First-principles data

U2O2Te (I4/mmm), (101) surface, 3.7 Å film | vdW-DF2 (remark: doubtful) | electronic density of states near the Fermi level (within about 0.2 eV) 0.959 states/eV per atom | spin polarisation near the Fermi level 86.36 %
La3Bi2Se, (10-10) film, about 12 Å thick (on the ordered crystal's own axes) | LDA | electronic density of states near the Fermi level (within about 0.2 eV) 0.686 states/eV per atom
HfZrBi (Pnma), (100) surface, 11.2 Å film | BLYP | electronic density of states near the Fermi level (within about 0.2 eV) 0.897 states/eV per atom
tetragonal titanium monotelluride (P4/nmm), 2D sheet, 3-layer slab | r²SCAN+D3(BJ) | electronic density of states near the Fermi level (within about 0.2 eV) 0.706 states/eV per atom
monoclinic Pd2Au2Ag3 (C2/m), (110)-oriented surface, 7.3 Å thick | optB88-vdW | electronic density of states near the Fermi level (within about 0.2 eV) 0.364 states/eV per atom
trigonal HfZr2C3 (P-3m1), (10-10)-oriented surface, 14.2 Å thick | TM | electronic density of states near the Fermi level (within about 0.2 eV) 0.372 states/eV per atom
Y2PdGe (Amm2), (110) surface, 11.5 Å film | r²SCAN+SOC | electronic density of states near the Fermi level (within about 0.2 eV) 0.514 states/eV per atom
orthorhombic AlGeTe3 (Cmc21), 2D sheet, 1L | HSE06 | electronic density of states near the Fermi level (within about 0.2 eV) 0.318 states/eV per atom